DFT results

ωB97X-D3(BJ) run on gaseous SnI4⁺, doublet, cation of: tin tetraiodide finished: minimum center–ligand bond length r(Sn–I) = 2.567 Å, center-to-ligand d_max(Sn–I) = 2.685 Å, narrowest I–Sn–I angle = 73 °, largest angle subtended at Sn by two I atoms = 120 °